DFT results

r2SCAN meta-GGA predicts that Cu3Au-type PtNi3 (111) (film 8.4 angstroms in thickness) has a net magnetic moment of 0.75 μB/atom.

DFT (PBE) gives Ta2TiGe2Si4 (C222, #21) a density of states within about 0.4 eV of the Fermi level of 0.286 states/eV per atom and an energy of mixing from Ta3Ge2Si4 and Ti3Ge2Si4 in the C222 structure of -27.00 meV/atom.

DFT (PBEsol) gives substitutional sulfur on the chlorine site (S_Cl) in Rb2MoAgCl6 (Fm-3m, #225) (site fraction 1/18) a lattice constant a of 10.11 Å, a mean distance from the doped site to its 2 nearest neighbours of 2.331 Å and a change in volume per atom of -0.562 %.

r2SCAN meta-GGA predicts that TiSiGe (100) (Fdd2, #43) (film 3.7 angstroms in thickness) has a work function of 3.95 eV.